Crystal & Theory & Remark & Valence band offset (ZnGeP2 relative to GaP) [eV] & Conduction band offset (ZnGeP2 relative to GaP) [eV] \\
\hline
I-42d ZnGeP2(100) on F-43m GaP(100), fit 2 & r2SCAN+rVV10 with HSE06 band edges & not checked against measurements & 0.09 & -0.26 \\